Computed values

At the r²SCAN level, In5RuHf in P4/mmm, #123 shows a mean Bader basin volume V_Bader of Hf of 17.7 Å³, a mean Bader basin volume V_Bader of Ru of 20.7 Å³ and a mean Bader basin volume V_Bader of In of 22.4 Å³.

At the r²SCAN level, Al3AgMg2 in P63/mmc, #194 shows a mean Bader basin volume V_Bader of Mg of 6.9 Å³, a mean Bader basin volume V_Bader of Ag of 32.0 Å³ and a mean Bader basin volume V_Bader of Al of 20.8 Å³.

According to r²SCAN, Al7Au3Tm in R-3c, #167 has a mean Bader basin volume V_Bader of Tm of 16.0 Å³, a mean Bader basin volume V_Bader of Au of 36.1 Å³ and a mean Bader basin volume V_Bader of Al of 10.0 Å³.

According to r²SCAN, PtPdSe2 in P-4m2, #115 has a mean Bader basin volume V_Bader of Pd of 20.9 Å³, a mean Bader basin volume V_Bader of Pt of 23.1 Å³ and a mean Bader basin volume V_Bader of Se of 21.5 Å³.